DFT (LDA) gives neutral V_Te (site 2 of 5) in a sheet of BiSb3SeTe5 (periodic cell with 20 atoms) (remark: doubtful) an electron affinity of 4.53 eV.

DFT (LDA) gives the (010) surface of BaAsBr (No. 9) (9.8 Å thick film) (remark: doubtful: the cells may differ in a second way, such as a distortion that only some of them made, so their differences needn't come from the stated change) an electron affinity of 3.61 eV.

r2SCAN+D3(BJ) predicts that neutral V_Te (6-fold site) in a sheet of ordered Sb2S1.5Te1.5 (periodic cell with 20 atoms) has an electron affinity of 4.55 eV.

PBE+D3(BJ) predicts that the (11-20) surface of PbAl2CaSi (No. 156) (6.5 Å thick film) has an electron affinity of 3.88 eV.

As measured, NaCl (Fm-3m) has an electron affinity of 0.5 eV (single crystal, from Ag vacuum threshold minus Ag contact barrier, internal photoemission threshold). WC gives the (110) surface of NaCl (table salt) (9.9 Å thick film) an electron affinity of 1.89 eV.

r2SCAN+D3(BJ) gives an isolated sheet of ordered InSe0.5S0.5 (No. 164) (3-layer slab) (remark: doubtful) an electron affinity of 4.71 eV.

Experimentally, SnSe2 (P-3m1) has an electron affinity of 5.18 eV (n-type). RPBE+D3 predicts that a sheet of 1T-SnSe2 (P-3m1) (5 layers) has an electron affinity of 5.35 eV.

As measured, GeTe (R3m) has an electron affinity of 4.2 eV (2e+20 carriers per cm³, from Al-Al2O3-GeTe junction, tunnelling). DFT (PBE) predicts that the (001) surface of GeTe (germanium monotelluride) (No. 62) (8.5 Å thick film) has an electron affinity of 4.02 eV.

HSE06@PBE predicts that the (0001) surface of phenacite-type germanium(IV) nitride (4.6 Å thick film) has an electron affinity of 5.36 eV.

RPBE predicts that the (110) surface of CuInTe2 (copper indium telluride) (No. 122) (4.4 Å thick film) has an electron affinity of 3.74 eV.

DFT (PBEsol) gives the (11-20) surface of ZnSiN2 (zinc silicon nitride) (No. 156) (9.1 Å thick film) an electron affinity of 4.08 eV.

rVV10 gives an isolated sheet of Tl2O (thallous oxide) (No. 166) (2-layer slab) an electron affinity of 4.00 eV.

DFT (LDA) gives the (001) surface of beta-sodium tetrahydroborate (No. 137) (8.7 Å thick film) an electron affinity of 0.87 eV.

DFT (PBE) predicts that the (010) surface of SnGeSi (No. 8) (6.3 Å thick hydrogen-passivated film) has an electron affinity of 3.46 eV.

DFT (PBEsol) gives the (11-20) surface of ordered NaCl0.5Br0.5 (No. 166) (10.4 Å thick film) an electron affinity of 2.24 eV.

DFT (PBEsol) gives the (010) surface of ordered NbAs0.5P0.5 (No. 44) (3.4 Å thick film) an electron affinity of 4.86 eV.